DFT results

| Formula | Space group | Functional | Remark | Conduction-band effective mass [m0] | expt. |
|---|---|---|---|---|---|
| orthorhombic WO$_3$ | Pbcn, no. 60 | r2SCAN | doubtful | 0.40 | WO3 (P21/c): electron mass = 0.9 m_e (298 K, approximate value) |
| monoclinic HfSi$_3$O$_8$ | C2/m, no. 12 | r2SCAN | - | 0.97 | - |
| cubic YGaO$_3$ | Pm$\bar{3}$m, no. 221 | mBJ | - | 0.61 | - |
| orthorhombic MnGeO$_2$ | Cmc2$_1$, no. 36 | mBJ | doubtful | 1.39 | - |
| hexagonal BN | P$\bar{6}$m2, no. 187 | GFN1-xTB (tight binding) | doubtful | 1.53 | - |
| triclinic Al$_4$Te$_4$BrClI$_2$ | P1, no. 1 | PBEsol+D3(BJ) | - | 0.38 | - |
| orthorhombic LiHTe | Pmc2$_1$, no. 26 | r2SCAN | doubtful | 0.55 | - |
| trigonal NaInSnF$_6$ | P312, no. 149 | TASK | - | 0.92 | - |